DFT results

## HgCu2Br2ClI [P1, No. 1]
LAK results
remark: doubtful: it includes the strain energy of another functional's geometry
mixing enthalpy with respect to P1 Cu2HgBr3I and P1 Cu2HgCl3I: -0.779 meV/atom